Simulation summary

The (001) surface of YbPdGa in Pnma (ending in Ga over Pd) was studied in r²SCAN, where its outer atoms move out from slab middle (Ga) equals -0.14 Å.
Within PBE0, a N vacancy complexed with antisite Si on the N sublattice in β-silicon nitride in P63/m, #176 is found to have a metastable transition level above valence band (0/-1) of 4.03 eV and a metastable transition level above valence band (-1/-2) of 4.01 eV.
Within HSE, the (001) surface of Ca2NiRuO6 in C2/m, #12 (terminated by Ni over O, from the bulk band edges) is found to have an electron affinity of 3.79 eV.
Within r²SCAN+rVV10, the (010) surface of Cd3Tl2Sb3 in C2/m, #12 (terminated by Cd3Tl2Sb3 over Cd3Tl2Sb3, from the bulk band edges) is found to have an electron affinity of 4.22 eV.
Within r²SCAN with HSE06 band edges, a Na self-interstitial in monosodium phosphoramidate in P63, #173 (in equilibrium with the phases into which the crystal would decompose) (remark: further charges may be stable) is found to have a formation energy with Fermi level in mid gap of 1.77 eV.
Within r²SCAN with HSE06 band edges, H at an interstitial site in Ca3InP3 in Pnma, #62 is found to have a transition level above valence band (+1/-1) of 1.12 eV and a transition level below conduction band (+1/-1) of 0.56 eV.
Within r²SCAN with HSE06 band edges, a Ba vacancy in Ba2ScO3F in I4mm, #107 (site 2a at 0 0 0) is found to have a transition level above valence band (-1/-2) of 0.95 eV and a transition level below conduction band (-1/-2) of 4.09 eV.
An O self-interstitial in cubic hafnium tungstate was studied in r²SCAN with HSE06 band edges, where its emission width at 300 K (electron capture at charge -1) equals 0.80 eV.
The (310) surface of sillenite Bi12GeO20 (terminated by Bi (out of Bi2O3) over a half-occupied layer of O, 3 O, a half-occupied layer of O, O, BiO3 (out of Bi2O3) and BiO, from the bulk band edges) was studied in r²SCAN, where its ionization energy equals 5.35 eV.
Within r²SCAN+rVV10 with HSE06 band edges, H at an interstitial site in alpha-magnesium bismuthide is found to have a transition level above valence band (0/-1) of 0.00 eV and a transition level below conduction band (0/-1) of 0.24 eV.
P-site O in Cd2Sn2SbP3 in C2, #5 (site 2b at 0 0.77 0.5, in the growth that favours it most) was studied in r²SCAN+rVV10 with HSE06 band edges (remark: further charges may be stable), where its formation energy with Fermi level at valence band top (charge +1) equals 1.31 eV, its formation energy with Fermi level at valence band top (charge 0) equals 1.83 eV and its formation energy with Fermi level at valence band top (charge -1) equals 2.22 eV.
Within r²SCAN, the (110) surface of YNb2Al4 in I4/mmm, #139 (terminated by Al over 2 Nb) is found to have a work function of 4.62 eV.
The (100) surface of Cd3BeSe4 in P-43m, #215 (terminated by a half-occupied layer of Cd over 2 Se) was studied in r²SCAN+rVV10, where its computed gap at face equals 1.63 eV.
Within HSE, the (100) surface of BaCaSn2O6 in Pmn21 (ending in O over O and 2 Sn, from the bulk band edges) is found to have an electron affinity of 3.58 eV.
Within r²SCAN, the (100) surface of LiNdTi2O6 in Pmc21, #26 (terminated by a half-occupied layer of LiO over O, from the bulk band edges) (remark: 4f levels left out) is found to have an ionization energy of 7.55 eV.
Within r²SCAN+rVV10, SbS2 in C2/m is found to have an energy above hull of 27 meV/atom, a cohesive energy of 3.22 eV/atom, a density of 4.42 g/cm³ and a formation energy with spin-orbit coupling of -0.230 eV/atom.